Simulation summary

The (211) surface of A15 Mo3Si (Pm-3n) was studied in r²SCAN, where its surface energy equals 2.82 J/m2.